Ta3N5 (amorphous), reaction Ta-N + CH3OH → Ta-OCH3 + H-N of one molecule with one Ta-N bond, one bond chosen for a low-lying TS, d(Ta–N) = 1.98 Å, ∠Ta–N–Ta = 95° and 159° from this bond, 5 N on the attacked Ta, 3 Ta on the leaving N | PBE0-D3(BJ) on r2SCAN+rVV10 geometries (remark: the same calculation in r2SCAN+rVV10 missed its lab check on reaction energies; a learned potential made the glass; the search is unsure in glasses with a metal; the attacked bond doesn't fully break) | energy change on reaction, starting from the free gas and the gas-free glass (negative when favoured): 0.35 eV
the reaction Zr(CH3CH(CH2)CH3)Cl3* → ZrCl3* + CH3CH(CH2)CH3* on Al-terminated D023-ZrAl3(110) | r2SCAN+rVV10//rev-vdW-DF2 (remark: this method puts whole depositions too far uphill) | ΔrE for separately adsorbed species: 0.50 eV
amorphous ternary oxide containing indium and zinc in a mole ratio of 1 to 3, Zn atom (bonded to 4 O; 3.95 Å from the defect) at an O vacancy (charge +2; the missing O was bonded to 1 In and 3 Zn; nearest metals Zn at 2.2 Å, Zn at 2.2 Å, In at 2.6 Å, Zn at 2.6 Å and Zn at 3.5 Å) | HSE06 on r2SCAN geometries (remark: such values missed their lab check; a learned potential made the glass; the sign means little, as η is near 1) | ⁶⁷Zn NQCC (C_Q): 29.3 MHz
RuAl (Pm-3m), I trapped at a vacancy of Ru, I next to 7 Ru and 7 Al, one Al atom moved from its own site to a site of Ru | r2SCAN+rVV10 on rescaled r2SCAN geometries (remark: not checked against measurements; the lowest interstitial has a host atom off its site, which may take a high barrier to reach; the small cell strains the interstitial, raising its energy) | Eb of interstitial I to the vacancy (no ZPE, Eb > 0 for attraction): 6.43 eV | I–vacancy binding energy (relative to interstitial I, positive for attraction, with r2SCAN ZPE correction): 6.43 eV
gaseous NMe, name: methylnitrogen | binary-encounter-Bethe (BEB) theory on G0W0 levels//ωB97X-D3(BJ) (remark: not checked against measurements) | σ_ion (total, electron impact, 12 eV): 0.0564 Å² | σ_ion (total, electron impact, 15 eV): 0.396 Å² | σ_ion (total, electron impact, 20 eV): 1.36 Å² | σ_ion (total, electron impact, 30 eV): 2.97 Å² | σ_ion (total, electron impact, 50 eV): 4.41 Å² | σ_ion (total, electron impact, 70 eV): 4.78 Å²
tetragonal Zn2SnO4 (P4122), Co_{i} defect | DD-RSH-CAM (remark: a lower state may be missing; less sure for a partly filled d or f shell; the host's gap may be too wide; the guest may have taken a host atom's site; this method missed its lab check) | (3+/2+) CTL above the VBM: 2.17 eV | (3+/2+) CTL below the CBM: 2.61 eV
Al-N bond breaking by OH⁻(aq) in AlN modeled as an Al(OH)2(H2O)-NH2 cluster, 3 extra explicit H2O, [etchant] = 1 M, hydrolysis pathway | ωB97M-V/SMD//B3LYP-D4 (remark: this method missed its lab check; includes the metal's uptake of water; the metal may hold too few waters) | reactant-complex free energy at 25 °C, referenced to the free reactants: -17.3 kJ mol⁻¹ | Gibbs energy of activation Δ‡G from separated reactants (aluminum–nitrogen bond cleavage, T = 25 °C): -13.3 kJ mol⁻¹ | G_rel of the product complex (25 °C, reference: infinitely separated reactants): -28.6 kJ mol⁻¹
gaseous Zr(OMe)2, name: dimethoxozirconium | binary-encounter-Bethe (BEB) theory on G0W0 levels//ωB97X-D3(BJ) (remark: not checked against measurements; a ground state's spin is unsure; spin-contaminated) | σ_ion (total, electron impact, 50 eV): 15.4 Å² | σ_ion (total, electron impact, 70 eV): 16.0 Å² | σ_ion (total, electron impact, 100 eV): 15.5 Å² | σ_ion (total, electron impact, 200 eV): 12.3 Å² | σ_ion (total, electron impact, 500 eV): 7.26 Å² | σ_ion (total, electron impact, 1000 eV): 4.41 Å²
decomposition of surface-bound Ir(CH2CHCH2) to surface-bound Ir(CH2CHCH) and H on Si-terminated IrSi(011) (b < a < c) bearing an Si precoverage of 15.3 per nm², lateral cell area: 1.57 nm² | r2SCAN+rVV10//rev-vdW-DF2 (remark: the same calculation in rev-vdW-DF2 missed its lab check on clean surfaces' barriers; the surface itself rearranges; an adsorbed state may be short-lived; the layer is metastable) | activation energy from the adsorbed reactant: 2.50 eV
orthorhombic HfO2 (Pca21), (Sr_{Hf} + Ta_{Hf}) complex, charge -2, spin 1/2, about C1 symmetry, nucleus: O with 1 Ta at 2.05 Å and 2 Hf at 2.12 to 2.16 Å, 2.05 Å from the atom with the most spin | PBEsol on HSE06 geometries (remark: the electron may be partly the host's own) | ¹⁷O isotropic hyperfine coupling constant: 3.96 MHz | anisotropic ¹⁷O hyperfine coupling constant b (A∥ = a + 2b): -3.64 MHz | ¹⁷O quadrupole coupling constant: 2.25 MHz | local spin population from Voronoi analysis: 0.042 electrons
one N atom on free-standing monolayer h-BN, single B vacancy with 3 rim atoms replaced by O | r2SCAN+rVV10 (remark: barely checked against measurements; a lower state that displaces an atom of the sheet isn't counted) | energy required to remove the atom from its most stable site to the free-atom state: 0.43 eV
surface reaction Hf(NH3)Br3_ads → Hf(NH3)Br2_ads + Br_ads on HfN(100), Hf/N termination | RPBE//rev-vdW-DF2 (remark: this method puts whole depositions too far uphill) | ΔrE for separately adsorbed species: -0.18 eV
bare GaAs(111)B surface in its (2×2) phase, reaction Si2H6(g) → SiH3* + SiH3* (dissociative adsorption) at two atoms of one trimer (bare As and bare As), lateral cell area of 1.66 nm² | rev-vdW-DF2//r2SCAN+rVV10 (remark: r2SCAN+rVV10 missed its lab check on barriers) | activation energy from the adsorbed state: 1.80 eV | transition state energy with respect to the isolated reactants: 1.45 eV | backward reaction barrier: 1.76 eV | overall barrier height, largest energy difference between any state and a later, higher one: 1.80 eV
amorphous In-Zn oxide (In:Zn = 1:1), In atom (neighbours O at 2.13, 2.19, 2.20, 2.23 and 2.26 Å; H at 1.95 Å; nearest metal Zn at 3.07 Å; 1.95 Å from the defect) at an O vacancy holding one H (charge -1; as H on metal; the missing O was bonded to 3 In; nearest metals In at 2.1 Å, In at 2.2 Å, In at 2.3 Å, Zn at 3.1 Å and Zn at 3.2 Å) | LAK on r2SCAN geometries (remark: such values missed their lab check, which had only other elements; a learned potential made the glass; it may ionize in a larger cell; metals trap two of the electrons, and in HSE06 such forms are almost never as stable as charge +1) | quadrupole coupling constant C_Q of ¹¹⁵In: -132 MHz | asymmetry ηQ of the quadrupole coupling tensor: 0.62
thermal ALD of RhAl on Al/Rh-terminated RhAl(110) from Rh(acac)(CO)2, then AlH(CH3)2, doses: 10 Pa for 2 s then 100 Pa for 10 s, with 5 s purges, acac: acetylacetonate | a mean-field microkinetic model on rev-vdW-DF2 (worse than guessing on published processes) (remark: this model missed its lab check; the model has no sink for the precursor's carbon, so any that stays limits growth; saturation is unsure, as dense layers rebuild the surface; the cycles deposit an excess of the co-reactant's metal, with solid C favoured; the co-reactant alone keeps depositing its own metal) | net per-cycle Al growth at 300 °C: 17 atoms/nm²
amorphous Ru36Al24C40, melt-quenched | LDA on PBEsol geometries (remark: some light atoms bonded to each other; not fully relaxed; a learned potential made the glass) | electronic DOS N(εF) per atom: 0.35 states/(eV atom)